Compound  Symmetry  Case  Theory  Remark  Result
Ge/Ti co-substituted Hf₀.₅Zr₀.₅O₂ (monoclinic, P21/c) with cation fractions of 3.12% and 3.12%, respectively  -  unstressed, disorder represented by a single Hf₁₅Zr₁₅GeTiO₆₄ quasirandom cell  DFT (LDA)  -  direction-averaged clamped-strain static permittivity 19.1; smallest principal component of the clamped static dielectric tensor 15.6; middle eigenvalue of the static dielectric tensor at fixed strain 19.6; largest principal static dielectric constant at fixed strain 22.0
a single Cu adatom at a B step (with a triangular microfacet) of fcc Co(111)  -  -  transition-state theory on r2SCAN+rVV10 with RPBE's prefactor  this method missed its lab check on barriers; only a scale, as the barrier is under 3 kT  rate constant k(25 °C) per path for terrace hops 1.5e+11 s⁻¹; rate constant k(100 °C) per path for terrace hops 2.4e+11 s⁻¹; rate constant k(250 °C) per path for terrace hops 4.2e+11 s⁻¹; rate constant k(400 °C) per path for terrace hops 5.7e+11 s⁻¹
2,3-dimethyl-1,3-butadiene adsorbed on bare Cu(111)  -  molecularly adsorbed at 1.14 per nm²  r2SCAN+rVV10  -  shortest C-Cu bond length between adsorbate and surface 2.12 angstrom; largest change in C–C bond distance upon adsorption 0.080 angstrom; largest change in C-H bond length on adsorption 0.012 angstrom
clean (1̄11) face of ZrO₂ in the monoclinic phase  -  surface O atom (bonded to 3 Zr, and to Hf of the adsorbate; 0.2 Å below the adsorbate-free surface's top heavy atom) beside the adsorbed product of the step HfCl4 → HfCl3* + Cl*, coverage 0.75 × 10¹⁴ cm⁻²  PBEsol ΔSCF on r2SCAN+rVV10 geometries  its lab check passed, but had no case like this; the product may have lower forms  BE(O 1s) relative to E_vac of the surface prior to adsorption (single-line experimental calibration) 535.87 eV; O 1s chemical shift referenced to the substrate's own O 1s line 0.53 eV
Al2Ca  Fd-3m  0.2 at.% excess Ca  PBEsol + transition-state theory with r2SCAN vibrations  the same calculation in r2SCAN missed its lab check on diffusion in compounds; a lower path may exist  -d ln D/d(1/k_BT) at 300 °C, D being the net-transport (not tracer) diffusivity of Al 1.55 eV; log₁₀ of the Al diffusivity for net mass transport (not the tracer diffusivity) in cm²/s at 100 °C -23.3; log₁₀ of the Al diffusivity for net mass transport (not the tracer diffusivity) in cm²/s at 300 °C -16.0; log₁₀ of the Al diffusivity for net mass transport (not the tracer diffusivity) in cm²/s at 400 °C -14.0
isolated system of one neutral rubidium atom and one neutral tin atom  -  zero of energy at infinitely separated atoms, lowest electronic state obtained  scalar-relativistic CCSD(T)  not checked against measurements  interaction potential at an internuclear distance of 0.9 Å 354.2 eV; interaction potential at an internuclear distance of 1 Å 227.6 eV; interaction potential at an internuclear distance of 1.1 Å 151.6 eV; interaction potential at an internuclear distance of 1.2 Å 103.7 eV; interaction potential at an internuclear distance of 1.3 Å 72.07 eV; interaction potential at an internuclear distance of 1.4 Å 50.48 eV
amorphous InGaZnO4 of low density (5.24 g/cm³)  -  Zn atom (neighbours O at 1.91, 1.93 and 2.08 Å; H at 1.61 Å; nearest metal Zn at 2.83 Å; 1.61 Å from the defect) at interstitial H (charge -1; as H on metal; nearest metals Zn at 1.6 Å, Zn at 1.7 Å, Ga at 3.0 Å, In at 3.1 Å and Zn at 3.1 Å)  HSE06 on r2SCAN geometries  such values missed their lab check; a learned potential made the glass; usually not the lowest form at this charge; includes a lasting rearrangement of the glass  nuclear quadrupole coupling constant C_Q of ⁶⁷Zn 22.5 MHz; EFG asymmetry parameter η 0.17
isolated system of one neutral hydrogen atom and one neutral aluminum atom  -  energies in the center-of-mass system, collision at zero impact parameter, lowest state found  scalar-relativistic ωB97M-V  not checked against measurements  classical turning point at 1 eV 1.071 angstrom; classical turning point at 3 eV 0.995 angstrom; classical turning point at 10 eV 0.835 angstrom; classical turning point at 30 eV 0.620 angstrom; classical turning point at 100 eV 0.3641 angstrom; classical turning point at 300 eV 0.2121 angstrom
electron-attachment-induced fragmentation of vapor-phase C₂HCl₃ into CCl₂CCl⁻ and neutral H  -  parent molecule: trichloroethylene  r2SCAN-D4//ωB97X-D3(BJ)  not checked against measurements  E_th (thermochemical, 0 K) 2.04 eV
CoCp(CO)2 adsorbed on bare anatase TiO2(101)  -  molecularly adsorbed at 0.86 per nm²  rev-vdW-DF2//r2SCAN+rVV10  not checked against measurements  adsorption energy (negative if bound) -0.77 eV
gas-phase reaction Mo(cyclo[CH2CHCHCHCHCHCH])(CO)2 + cyclo[NHSiH2NHSiH2] → MoH(cyclo[CH2CHCHCHCHCHCH])(cyclo[NSiH2NHSiH2])(CO)2  -  second reactant: a molecular model of a silazane ring of two Si; surface modeled: silicon nitride  ωB97M-V//ωB97X-D3(BJ)  not checked against measurements; a structure keeps a stray imaginary mode  singlet TS enthalpy relative to isolated reactants (T = 298 K) 8.1 kJ/mol
N1 Ti1  Fm3̄m, cubic  free-standing wire, 0.75 nm across and running along [110],, 14 atoms per unit cell, composition Ti₇N₇  DFT-r2SCAN  -  proportion of bulk bonds up to 2.54 Å long missing from the unrelaxed as-cut structure 26 %; fraction of atoms with CN < CN_bulk in the ideal bulk-truncated structure 79 %